Calculated properties

Crystal	Symmetry	Case	Functional	Remark	Result
monoclinic HfO$_{2}$	-	nearest-neighbor Ti$_{Hf}$–S$_{O}$ pair, charge -1, spin 1/2, on the O site with 3 Hf at a mean 2.08 Å, about C1 symmetry, nucleus: O with 1 Ti at 1.91 Å and 2 Hf at 2.03 to 2.12 Å, 1.91 Å from the atom with the most spin	r2SCAN on HSE06 geometries	-	C$_{Q}$(¹⁷O) -0.76 MHz; Voronoi spin population of the atom -0.005 electrons
theta-Al$_{2}$O$_{3}$	-	nearest-neighbor V$_{O}$–Ga$_{Al}$ pair, charge -1, spin 1/2, on the Al site with 4 O at a mean 1.77 Å and the O site with 3 Al at a mean 1.79 Å, about C1 symmetry, nucleus: O with 3 Al at 1.75 to 1.86 Å, 3.37 Å from the atom with the most spin	r2SCAN on HSE06 geometries	-	C$_{Q}$(¹⁷O) 3.97 MHz; Voronoi spin population of the atom 0.024 electrons
bixbyite In2O3	Ia-3	Ru on In's site, charge +1, spin 1, on the In site with 6 O at a mean 2.18 Å, about Ci symmetry, nucleus: O with 1 Ru at 1.97 Å and 3 In at 2.22 to 2.30 Å, 1.97 Å from the atom with the most spin, mean of 2 alike	r2SCAN on HSE06 geometries	-	C$_{Q}$(¹⁷O) -2.88 MHz; Voronoi spin population of the atom 0.112 electrons
MgO	Fm-3m	Ga on Mg's site next to Ti on Mg's site, charge -1, spin 1, about C2v symmetry, nucleus: O with 5 Mg at 2.05 to 2.15 Å and 1 Ga at 2.18 Å, 4.56 Å from the atom with the most spin, mean of 2 alike	r2SCAN on HSE06 geometries	-	C$_{Q}$(¹⁷O) -0.92 MHz; Voronoi spin population of the atom -0.011 electrons
α-quartz SiO$_{2}$	-	nearest-neighbor S$_{O}$–Ge$_{Si}$ pair, charge -1, spin 1/2, about C1 symmetry, nucleus: O with 1 Si at 1.59 Å and 1 Ge at 1.84 Å, 1.84 Å from the atom with the most spin	r2SCAN on HSE06 geometries	a lower, rearranged state exists	C$_{Q}$(¹⁷O) -4.30 MHz; Voronoi spin population of the atom 0.154 electrons
hexagonal La2O3	P-3m1	Ge on La's site, charge -2, spin 1/2, about C1 symmetry, nucleus: O with 5 La at 2.39 to 2.81 Å, 3.43 Å from the atom with the most spin	r2SCAN on HSE06 geometries	this charge is never the stable one	C$_{Q}$(¹⁷O) 1.43 MHz; Voronoi spin population of the atom 0.025 electrons
rutile TiO$_{2}$	P4$_{2}$/mnm	Ru$_{Ti}$, charge 0, spin 1, about D2h symmetry, nucleus: O with 3 Ti at 1.91 to 1.99 Å, 5.39 Å from the atom with the most spin, mean of 4 alike	HSE	the sign means little, as η is near 1	C$_{Q}$(¹⁷O) 1.72 MHz; asymmetry parameter of the electric-field-gradient (EFG) tensor 0.92
baddeleyite (ZrO$_{2}$)	-	nearest-neighbor Sc$_{Zr}$–Al$_{Zr}$ pair, charge -1, spin 1/2, about C1 symmetry, nucleus: O with 1 Al at 1.86 Å and 2 Zr at 2.04 to 2.16 Å, 2.66 Å from the atom with the most spin	r2SCAN on HSE06 geometries	this charge is never the stable one	C$_{Q}$(¹⁷O) -0.78 MHz; Voronoi spin population of the atom 0.046 electrons
cubic Y2O3	Ia-3	Al on Y's site, charge -1, spin 1/2, on the Y site with 6 O at a mean 2.28 Å, about C1 symmetry, nucleus: O with 4 Y at 2.21 to 2.28 Å, 4.14 Å from the atom with the most spin	r2SCAN on HSE06 geometries	the sign means little, as η is near 1	C$_{Q}$(¹⁷O) -0.90 MHz
zircon-type ZrSiO$_{4}$	-	nearest-neighbor V$_{O}$–Y$_{Zr}$ pair, charge 0, spin 1/2, about Cs symmetry, nucleus: O with 1 Si at 1.63 Å and 2 Zr at 2.13 to 2.32 Å, 3.31 Å from the atom with the most spin, mean of 2 alike	r2SCAN on HSE06 geometries	this charge is never the stable one; the sign means little, as η is near 1	C$_{Q}$(¹⁷O) -2.74 MHz
hafnon (HfSiO$_{4}$)	-	Zn$_{Hf}$, charge -1, spin 1/2, about Cs symmetry, nucleus: O with 1 Si at 1.57 Å and 1 Hf at 2.09 Å, 2.54 Å from the atom with the most spin	DD-PBE0 on HSE06 geometries	this charge is never the stable one; the sign means little, as η is near 1	C$_{Q}$(¹⁷O) 3.19 MHz
ZrHfO$_{4}$	Pc	nearest-neighbor Y$_{Zr}$–C$_{O}$ pair, polar orthorhombic phase, Hf and Zr in alternate (001) planes, charge +2, spin 1/2, on the O site with 2 Hf and 2 Zr at a mean 2.19 Å, about C1 symmetry, nucleus: O with 1 C at 1.39 Å, 2 Zr at 2.19 to 2.36 Å and 1 Hf at 2.27 Å, 1.39 Å from the atom with the most spin	r2SCAN on HSE06 geometries	-	C$_{Q}$(¹⁷O) -6.79 MHz; Voronoi spin population of the atom 0.081 electrons